Simulation summary

ordered Cd₀.₅Zn₀.₅S₀.₇₅Te₀.₂₅ (No. 156) by PET-OMAD-S+D3(BJ) (machine-learned potential) -> shear modulus (Hill average) 18.23 GPa, Young's modulus (Hill average) 49.82 GPa, elastic constant C11 80.94 GPa, elastic constant C12 50.60 GPa, elastic constant C13 44.41 GPa, elastic constant C33 124.1 GPa
IrCu5Al4 (C2/m) by PET-OMat-S (machine-learned potential) -> shear modulus (Hill average) 29.41 GPa, Young's modulus (Hill average) 81.63 GPa, Poisson's ratio (Hill average) 0.388, longitudinal speed of sound in a polycrystal 4.689 km/s, transverse speed of sound in a polycrystal 2.006 km/s, elastic Debye temperature 279.8 K
Cd₆SeS₅ (No. 157) by PET-OMAD-S (machine-learned potential) -> shear modulus (Hill average) 16.13 GPa, Young's modulus (Hill average) 44.35 GPa, highest zone-centre vibration of the computed cell 291.2 cm⁻¹, energy of mixing from CdSe and CdS in the P63mc structure 1.685 meV/atom, Poisson's ratio (Hill average) 0.374, longitudinal speed of sound in a polycrystal 4.009 km/s
ordered ZnSe₀.₂₅Te₀.₃₇₅S₀.₃₇₅ (No. 6) by Stillinger-Weber (force field) -> shear modulus (Hill average) 34.05 GPa, Young's modulus (Hill average) 90.01 GPa, highest zone-centre vibration of the computed cell 427.6 cm⁻¹, energy of mixing from Zn4SeTe3 and Zn4SeS3 in the R3m structure 25.01 meV/atom, Poisson's ratio (Hill average) 0.322, longitudinal speed of sound in a polycrystal 5.072 km/s
Si3GeSn2 (Imm2) by PET-OMat-S (machine-learned potential) -> shear modulus (Hill average) 28.81 GPa, Young's modulus (Hill average) 74.16 GPa, Poisson's ratio (Hill average) 0.287, Vickers hardness (empirical estimate) 4.351 GPa, longitudinal speed of sound in a polycrystal 4.758 km/s, transverse speed of sound in a polycrystal 2.600 km/s
strontium bismuth oxide SrBi₂O₆ (No. 162) by r²SCAN+rVV10 -> shear modulus (Hill average) 38.74 GPa, Young's modulus (Hill average) 101.1 GPa, elastic constant C11 186.7 GPa, elastic constant C12 99.67 GPa, elastic constant C13 52.66 GPa, elastic constant C33 85.02 GPa
ordered Sc₀.₈Al₀.₁In₀.₁N (No. 10) by PET-OMAD-S (machine-learned potential) -> shear modulus (Hill average) 141.4 GPa, Young's modulus (Hill average) 342.0 GPa, highest zone-centre vibration of the computed cell 675.6 cm⁻¹, energy of mixing from Sc4InN5 and Sc4AlN5 in the R-3m structure 10.55 meV/atom, Poisson's ratio (Hill average) 0.209, longitudinal speed of sound in a polycrystal 8.918 km/s
ordered Al₀.₅In₀.₅P (No. 115) by GFN1-xTB (tight binding) -> shear modulus (Hill average) 29.15 GPa, Young's modulus (Hill average) 76.74 GPa, energy of mixing from AlP and InP in the F-43m structure -193.2 meV/atom, Poisson's ratio (Hill average) 0.316, longitudinal speed of sound in a polycrystal 5.520 km/s, transverse speed of sound in a polycrystal 2.861 km/s